The recoil ejection of MoBr from the surface of pristine Mo(110) after an uptake of 7.2 Br atoms nm⁻² (MoBr kicked as a unit along the outward surface normal, shared ligands included, bound by 10 Mo-Mo, 1 Mo-Br and 2 Br-Mo bonds, Mo 2.07 Å below the topmost atom, 0.84 nm² supercell, T = 0 K, one 11.04 eV recoil trajectory) was studied in r2SCAN molecular dynamics, where its rise in potential energy 164.98 fs into the simulation equals 7.70 eV, its rise in potential energy 207.86 fs into the simulation equals 8.02 eV, its rise in potential energy 269.58 fs into the simulation equals 8.10 eV and its rise in potential energy 364.18 fs into the simulation equals 8.84 eV. The recoil ejection of SiBr3 from the surface of initially bare Si(100), with buckled dimers (p(2×2)), then modified (added Br: 10.2 per nm²) (kick along the outward normal to the group SiBr3 as a whole, which has 1 Si-Si bond to the surface and whose Si lies 1.15 Å below the highest atom, 1.18 nm² cell at 0 K, one trajectory after a recoil of 2.69 eV) was studied in r2SCAN molecular dynamics, where its rise in potential energy 39.58 fs into the simulation equals 0.49 eV, its rise in potential energy 83.3 fs into the simulation equals 1.28 eV and its rise in potential energy 150.87 fs into the simulation equals 1.98 eV. Within r2SCAN molecular dynamics, one impact of a neutral 25 eV Xe atom on bare m-HfO$_2$($\bar{1}$11) surface (normal incidence, aimed 0.1 Å from the highest Hf atom, on a line passing 1.69 Å from O at the top and 0.10 Å from Hf 0.9 Å below the top, slab at 0 K, depth measured below the host's highest atom, negative above it) (remark: the total energy wasn't well conserved; one trajectory, not a mean) is found to have a rise in potential energy 73.1 fs into the simulation of 7.11 eV, a rise in potential energy 107.8 fs into the simulation of 11.71 eV, a rise in potential energy 140.1 fs into the simulation of 15.56 eV, a rise in potential energy 171.7 fs into the simulation of 16.00 eV, a rise in potential energy 213.7 fs into the simulation of 14.07 eV and a rise in potential energy 465.7 fs into the simulation of 8.41 eV. One impact of a neutral 25 eV Ar atom on F/W(110) with 14.2 F per nm² added to the bare surface (normal incidence (polar angle 0°), impact parameter 0.1 Å to the highest atom (F), 0.08 Å to F 1.6 Å above the top and 1.37 Å to W at the top, slab temperature 0 K, depths below the host's topmost atom, negative above) was studied in r2SCAN molecular dynamics (remark: one trajectory, not a mean), where its rise in potential energy 1.2 fs into the simulation equals -0.01 eV, its rise in potential energy 7.1 fs into the simulation equals 0.14 eV, its rise in potential energy 13 fs into the simulation equals 1.97 eV, its rise in potential energy 20.5 fs into the simulation equals 10.23 eV, its rise in potential energy 21.8 fs into the simulation equals 10.82 eV and its rise in potential energy 48.7 fs into the simulation equals 5.73 eV.